PET-MAD (a learned potential) gives the Ru (112̄1) GB in a 2× supercell with S at both interstitial site 1 and the large-volume substitutional site an E_seg per defect of -0.213 eV, an interfacial energy of the grain boundary of 0.52 J/m² and an excess volume ΔV/A of 0.597 Å.